According to RPBE ΔSCF on r2SCAN+rVV10 geometries, a surface W atom (bonded to 10 W, and to Al of the adsorbate; level with the adsorbate-free surface's top heavy atom; one of 3 alike) beside reacted AlMe3 (split into CH3Al (on W) and 2 × CH3 (on W)) on bare W(110) (coverage 0.88 per nm²) (remark: its lab check passed, but had no case like this; other products may be lower) has a W 4f7/2 core-level binding energy relative to EF (calibrated against one experimental peak) of 30.97 eV and a XPS chemical shift of W 4f7/2 from the substrate component of -0.42 eV.